Computed values

At the DFT-r2SCAN level, hexagonal Zr₃RhAl₃Si₂ (space group P6̄2m, no. 189) shows an imaginary part of the interband dielectric function at 3 eV of 17 and an imaginary part of the interband dielectric function at 5 eV of 10.
At the DFT-r2SCAN level, MgAg2Zn (space group Fm-3m) shows an imaginary part of the interband dielectric function at 3 eV of 14 and an imaginary part of the interband dielectric function at 5 eV of 2.7.
At the DFT-r2SCAN level, orthorhombic LaPd₅ (space group Cmmm, no. 65) shows an imaginary part of the interband dielectric function at 3 eV of 16 and an imaginary part of the interband dielectric function at 5 eV of 10.
At the DFT-r2SCAN level, TiSb2 (space group Pnma) shows an imaginary part of the interband dielectric function at 3 eV of 30 and an imaginary part of the interband dielectric function at 5 eV of 11.
At the DFT-r2SCAN level, tetragonal La₂Pt₄GaAs₃ (space group P4̄m2, no. 115) shows an imaginary part of the interband dielectric function at 3 eV of 11 and an imaginary part of the interband dielectric function at 5 eV of 8.4.
According to DFT-r2SCAN, tetragonal MgPd₂Te (space group P4/mmm, no. 123) has an imaginary part of the interband dielectric function at 3 eV of 13 and an imaginary part of the interband dielectric function at 5 eV of 5.6.
At the DFT-r2SCAN level, Li2Mg2NiPtIn2 (space group P-4m2) shows an imaginary part of the interband dielectric function at 0.5 eV of 49, an imaginary part of the interband dielectric function at 0.75 eV of 26, an imaginary part of the interband dielectric function at 1 eV of 11, an imaginary part of the interband dielectric function at 1.25 eV of 6.4, an imaginary part of the interband dielectric function at 1.5 eV of 6.4 and an imaginary part of the interband dielectric function at 2 eV of 8.6.
At the r2SCAN+rVV10 level, monoclinic Ca₂ScHfSb₄ (space group P2/m, no. 10) shows an imaginary part of the interband dielectric function at 0.5 eV of 18, an imaginary part of the interband dielectric function at 0.75 eV of 14, an imaginary part of the interband dielectric function at 1 eV of 13, an imaginary part of the interband dielectric function at 1.25 eV of 17, an imaginary part of the interband dielectric function at 1.5 eV of 14 and an imaginary part of the interband dielectric function at 2 eV of 11.
At the DFT-r2SCAN level, Ta5N6 (space group P63/mcm) shows an imaginary part of the interband dielectric function at 3 eV of 13 and an imaginary part of the interband dielectric function at 5 eV of 9.6.
At the r2SCAN+rVV10 level, rhombohedral Ba₃La₃MgTe₈ (space group R3̄m, no. 166) shows an imaginary part of the interband dielectric function at 3 eV of 5.6 and an imaginary part of the interband dielectric function at 5 eV of 9.0.
At the DFT-r2SCAN level, orthorhombic Sc₂ZrRu (space group Immm, no. 71) shows an imaginary part of the interband dielectric function at 3 eV of 15 and an imaginary part of the interband dielectric function at 5 eV of 9.1.
According to r2SCAN+rVV10, rhombohedral Sn₇Te₁₀ (space group R3̄m, no. 166) has an imaginary part of the interband dielectric function at 0.5 eV of 60, an imaginary part of the interband dielectric function at 0.75 eV of 20, an imaginary part of the interband dielectric function at 1 eV of 12, an imaginary part of the interband dielectric function at 1.25 eV of 11, an imaginary part of the interband dielectric function at 1.5 eV of 15 and an imaginary part of the interband dielectric function at 2 eV of 14.